Computed values

adsorbed MoO$_2$ on Mo(110) with preadsorbed O at 10.7 atoms/nm² (slab cell with a surface area of 1.12 nm²) was studied in RPBE//rev-vdW-DF2 (remark: the same calculation in rev-vdW-DF2 missed its lab check on clean surfaces; the layer rearranges into a higher form than its reference, and a lower one may exist; an adsorbed state may be short-lived; the layer has a lower arrangement that the search missed), where its change in E$_{ads}$ with respect to the pristine surface (positive = less strongly bound) equals 1.91 eV.

Within r2SCAN+rVV10//rev-vdW-DF2, H2 adsorbed on Ru(10-15) precovered with 11.8 O per nm² (1.35 nm² cell) (remark: the same calculation in rev-vdW-DF2 missed its lab check on clean surfaces; it may split as it lands; the search may have missed a lower arrangement of the layer) is found to have a change in E$_{ads}$ with respect to the pristine surface (positive = less strongly bound) of 0.21 eV.